Simulation summary

Compound  Space group  Functional  Formation energy from the elements [eV/atom]
SrAgGa2  Cmcm  r²SCAN  -0.38
trigonal MnO6PoSr  No. 149  r²SCAN  -1.79